First-principles data

the aqueous equilibrium [PtCl(H2O)3]⁺ ⇌ [PtCl(OH)(H2O)2] + H⁺; r2SCAN-D4/SMD//B3LYP-D4 with no outer waters and a literature proton hydration energy (remark: the same calculation in ωB97M-V/SMD missed its lab check; the method's mean absolute error on like measurements is 4.0 log units); acid dissociation constant (pKa) at 25 °C -0.5
c-BN, B vacancy, charge -3, no free-carrier scattering, 1e20 defects/cm³, 300 K, relaxation-time approximation; HSE06 (partly with r2SCAN force constants) + T-matrix and Boltzmann transport (remark: the same calculation in r2SCAN missed its lab check on dopants that give free carriers; the defect's scattering is probably a little low; a lower structure may have been missed; this charge state may not be the stable one); cut-off frequency below which phonon modes account for 50% of the lattice heat conduction 7.2 THz; phonon mean free path Λ corresponding to a normalized cumulative thermal conductivity of 50% 460 nm
removal of one neutral fluorine atom from TiF3(OH)⁺ in vacuum to leave TiF2(OH)⁺; ωB97M-V//ωB97X-D3(BJ) (remark: not checked against measurements); D(0 K) 2.25 eV
gas-phase reaction Zr(vinyl)Cl3 → ZrHCl3 + C2H2; CCSD(T)//PBE0-D3(BJ) (remark: not checked against measurements; the saddle lies below the separated products); ΔH‡_298K for a single step 165.3 kJ/mol
Pt(111) with adsorbed H2S and no other surface species or termination layer, coverage 0.94 per nm², intact; r2SCAN+rVV10; net Bader charge of the adsorbate 0.30 e; ΔΦ_ads -0.84 eV
formation of 2 carbon adatoms from surface-bound C2 on the molybdenum (111) face; rev-vdW-DF2; length of the breaking C-C bond at the TS 3.21 Å; magnitude of the TS imaginary frequency with the slab atoms held fixed 115 1/cm; transition-state net Bader charge of the adsorbate -2.08 e; ZPE(TS) − ZPE(reactant state) -0.03 eV
glassy Ga2O3, O atom (bonded to 3 Ga; 2.86 Å from the defect) at interstitial H (charge -1; as H on metal; nearest metals Ga at 1.5 Å, Ga at 2.9 Å, Ga at 2.9 Å, Ga at 3.0 Å and Ga at 3.3 Å); LAK on r2SCAN geometries (remark: such values missed their lab check; a learned potential made the glass; usually not the lowest form at this charge); ¹⁷O NMR quadrupolar coupling parameter C_Q 4.49 MHz
bare Cu(111), reaction Ru(dmbd)(CO)3 → Ru(dmbd)(CO)2* + CO* (Ru(dmbd)(CO)3 = tricarbonyl(2,3-dimethylbutadiene)ruthenium) at a full inhibitor layer of ethanol (bound by EtOH → C2H5O* + ½ H2; 4.7 per nm²), less one molecule per cell,, 1.48 nm² cell, gas at 10 Pa; transition-state theory on rev-vdW-DF2//r2SCAN+rVV10 (remark: not checked against measurements; an unconfirmed saddle; the inhibitors move aside, over an unknown barrier; the product can fall back, so it assumes a further step that takes 1 s; the top may be a constrained point on the way into the layer; with estimated vibrations); log10 of the site-normalized net reaction rate in s⁻¹ at 150 °C, with competing channels neglected -21.2; log10 of the site-normalized net reaction rate in s⁻¹ at 250 °C, with competing channels neglected -20.3; log10 of the site-normalized net reaction rate in s⁻¹ at 350 °C, with competing channels neglected -19.7
acid hydrolysis of the Ge–O bond in the GeO2 cluster model Ge(OH)3-OGe(OH)3 by aqueous H3O⁺, 3 further explicit waters, etchant at 1 mol/L, associative path; r2SCAN-D4/SMD//B3LYP-D4 (remark: this method missed its lab check; probably too high, as the hydronium must stay beside the bond); Gibbs free energy of the reactant complex relative to the separated reactants at 25 °C 18.8 kJ/mol; Gibbs energy change from the separated reactants to the first intermediate (adduct) at 25 °C 40.1 kJ/mol; Gibbs free energy of the second intermediate (adduct) relative to the separated reactants at 25 °C 42.2 kJ/mol; Gibbs free energy of TS3 (H transfer) relative to the separated reactants at 25 °C 43.5 kJ/mol; G_rel of the 3rd intermediate (adduct, T = 25 °C, zero at isolated reactants) 43.0 kJ/mol; fourth transition-state free energy with respect to infinitely separated reactants (germanium–oxygen bond cleavage, 25 °C) 45.9 kJ/mol
gas-phase dissociation InMe2(hfac)⁻ → InMe(hfac) + CH3⁻, hfac: hexafluoroacetylacetonato; ωB97M-V//ωB97X-D3(BJ) (remark: not checked against measurements); D(0 K) 4.53 eV
a-InGaZnO4 obtained at a quenching rate of 270 K ps⁻¹, H on metal at an O vacancy holding two H (charge +2); DFT (r2SCAN) (remark: such values missed their lab check, which had only other elements; a learned potential made the glass; some sites include a lasting rearrangement of the glass); average absolute value of C_Q(²H) across 8 sites 0.071 MHz; unsigned quadrupolar coupling C_Q of the ²H nucleus, lowest value among 8 sites 0.053 MHz; highest absolute value of C_Q(²H) across 8 sites 0.086 MHz; standard deviation (1σ) of the magnitude of the ²H quadrupolar coupling constant C_Q over 8 sites 0.011 MHz
methylated amorphous SiO2 (a model of SiOCH), with 2.8 Si-CH3 and 1.4 OH per nm², carrying the product of O-H* + RuCp2 → O-Ru(C5H5)* + CpH, reaction Ru(C5H5)* + H2 → RuH* + CpH, 1.45 nm² cell; ωB97M-V//r2SCAN+rVV10 (remark: not checked against measurements; a lower path may exist; a spin crossing wasn't calculated; its electronic state is in doubt; one patch of a glass that a learned potential made; the slab may have a lower form); activation energy from the adsorbed state 1.69 eV; energy of the transition state with respect to the separated reactants 1.24 eV
CH3CH(CH3)OH(a) → CH3C(CH3)OH(a) + H(a) on the Ir(111) surface with a preadsorbed fluorine density of 11.6 atoms/nm², 1.03 nm² cell; harmonic transition-state theory on RPBE//rev-vdW-DF2 (remark: the barrier may be too low, as DFT didn't follow the whole path; may be too fast, as any rise to the separated fragments isn't counted); log10 k_f(200 °C) in s⁻¹ 7.6; log10 k_f(300 °C) in s⁻¹ 8.6; log10 k_f(400 °C) in s⁻¹ 9.3
Si–O bond cleavage in Si(OH)3-OB(OH)2 (a borosilicate glass cluster model) by HF2⁻ in aqueous solution, 3 further explicit waters, etchant at 1 mol/L, associative path; LC-ωPBE-D3(BJ)/SMD//B3LYP-D4 (remark: this method missed its lab check; the change with temperature is unreliable); log10 of the pseudo-first-order Eyring rate constant per bond in s⁻¹ at 80 °C and 1 mol/L etchant 4.6
AlPt in No. 198, aluminum atoms randomly occupying platinum lattice sites, 6.2 per 100 lattice sites, or 12% of the Pt sites; DFT (PBEsol); typical nearest-neighbor distance d(Pt–Pt) 2.97 Å; typical distance d(Pt–Al) to the closest Al atom 2.53 Å; typical nearest-neighbor distance d(Al–Al) 2.76 Å
Au grown pseudomorphically on clean TiN(111) with Ti termination; r2SCAN+rVV10 (remark: this method missed its lab check on wetting; the slab's magnetism may be an artefact); per-atom energy of deposited monolayer 1 relative to the unstrained bulk metal (negative if the film wets the substrate) -0.94 eV; differential formation energy per atom of monolayer 2 (reference: unstrained bulk metal) -0.10 eV; differential formation energy per atom of monolayer 3 (reference: unstrained bulk metal) 0.10 eV; formation energy of the first monolayer per unit area, from the bulk metal and the bare substrate -1.95 J m-2; energy released per atom on forming the first monolayer from free gas-phase atoms (positive if exothermic) 4.76 eV